formula	symmetry	system	functional	remark	result
monoclinic HfCaNa₂Te₄	P2/m	(001) in-plane biaxial strain of -0.8%	r2SCAN	-	ΔE vs. the undeformed cell 0.879 meV per atom; mean biaxial stress (tension positive) -0.582 GPa
wurtzite AlN	P63mc	-0.8% biaxial strain in the (11-20) plane	MEAM (force field)	-	ΔE vs. the undeformed cell 1.104 meV per atom; mean biaxial stress (tension positive) -1.766 GPa
LiCuGa2Se4	I-4	-0.75% uniaxial strain along [110]	PBEsol	-	ΔE vs. the undeformed cell 0.249 meV per atom; uniaxial stress (tension positive) -0.484 GPa
orthorhombic MgSiN₂	-	(100) in-plane biaxial strain of +2.25%	LDA	-	ΔE vs. the undeformed cell 11.12 meV per atom; mean biaxial stress (tension positive) 7.861 GPa
Cs2MgH4	I4/mmm	-1.6% uniaxial strain along [100]	SevenNet-l3i5+D3(BJ) (machine-learned potential)	-	ΔE vs. the undeformed cell 0.596 meV per atom; uniaxial stress (tension positive) -0.618 GPa
cubic CoMnZrGe	F4̄3m	(001) in-plane biaxial strain of -1.5%	r2SCAN+rVV10	-	ΔE vs. the undeformed cell 7.458 meV per atom; mean biaxial stress (tension positive) -6.037 GPa
monoclinic BaGeAs₂O₈	C2/m	ε_biax = +1% in the (001) plane, all other strains zero	PBEsol	-	ΔE vs. the undeformed cell 1.758 meV per atom; mean biaxial stress (tension positive) 1.978 GPa
cubic Li₃N	Pm3̄m	+3% strain along [001], no Poisson relaxation	r2SCAN	-	ΔE vs. the undeformed cell 3.522 meV per atom; uniaxial stress (tension positive) 3.361 GPa
wurtsalt ZnZrN2	P3m1	+1.5% biaxial strain in the (0001) plane	PBEsol	-	ΔE vs. the undeformed cell 6.794 meV per atom; mean biaxial stress (tension positive) 6.314 GPa
3R-MoSe₂	-	ε_biax = +2.4% in the (0001) plane, all other strains zero	r2SCAN+D3(BJ)	-	ΔE vs. the undeformed cell 15.75 meV per atom; mean biaxial stress (tension positive) 5.096 GPa
cubic Al₂MnV	F4̄3m	-1% strain applied along the [110] axis	r2SCAN	-	ΔE vs. the undeformed cell 0.752 meV per atom; uniaxial stress (tension positive) -1.884 GPa
orthorhombic ordered RbAl₀.₂₅Ga₀.₇₅Si₀.₅Ge₀.₅	Imm2	+2.4% strain along [001], no Poisson relaxation	PBEsol	-	ΔE vs. the undeformed cell 5.023 meV per atom; uniaxial stress (tension positive) 2.141 GPa
orthorhombic NH₄At	Imm2	(001) in-plane biaxial strain of +2%	r2SCAN+D3(BJ)	-	ΔE vs. the undeformed cell 0.840 meV per atom; mean biaxial stress (tension positive) 0.396 GPa
cubic Li₃SbS₄	P4̄3m	(001) in-plane biaxial strain of +0.5%	r2SCAN	-	ΔE vs. the undeformed cell 0.138 meV per atom; mean biaxial stress (tension positive) 0.201 GPa
cubic MgRbCl₃	-	(110) in-plane biaxial strain of -1%	WC	-	ΔE vs. the undeformed cell 1.056 meV per atom; mean biaxial stress (tension positive) -0.701 GPa
MgZnO2	Cmmm	+1.5% biaxial strain in the (001) plane	PET-OMAD-S (machine-learned potential)	-	ΔE vs. the undeformed cell 2.213 meV per atom; mean biaxial stress (tension positive) 1.964 GPa
orthorhombic ZnMg₂O₃	Immm	sheared by +2.4% between the [010] and [100] axes	r2SCAN	-	ΔE vs. the undeformed cell 2.293 meV per atom; shear component of the stress tensor 3.244 GPa
Pd	-	(110) in-plane biaxial strain of -1.6%	EAM (force field)	-	ΔE vs. the undeformed cell 5.480 meV per atom; mean biaxial stress (tension positive) -3.702 GPa
cubic TaKO₃	Pm3̄m	(110) in-plane biaxial strain of +0.75%	PBEsol	-	ΔE vs. the undeformed cell 1.631 meV per atom; mean biaxial stress (tension positive) 2.957 GPa
KClF6	R-3	+0.75% uniaxial strain along [11-20]	SevenNet-l3i5 (machine-learned potential)	doubtful	ΔE vs. the undeformed cell 0.056 meV per atom; uniaxial stress (tension positive) 0.155 GPa
2H-SnS₂	-	(0001) in-plane biaxial strain of -1.5%	r2SCAN+D3(BJ)	-	ΔE vs. the undeformed cell 5.616 meV per atom; mean biaxial stress (tension positive) -2.624 GPa
rhombohedral Al₄C₃	R3̄m	sheared by +1.8% between the [0001] and [112̄0] axes	PBEsol	-	ΔE vs. the undeformed cell 1.218 meV per atom; shear component of the stress tensor 1.892 GPa
tetragonal ordered In₀.₅Al₀.₅P₀.₂₅As₀.₇₅	P4̄m2	(110) in-plane biaxial strain of +2%	rev-vdW-DF2	-	ΔE vs. the undeformed cell 5.476 meV per atom; mean biaxial stress (tension positive) 1.671 GPa
monoclinic BiScO₃	Cc	(001) in-plane biaxial strain of -1.5%	r2SCAN	-	ΔE vs. the undeformed cell 3.275 meV per atom; mean biaxial stress (tension positive) -2.592 GPa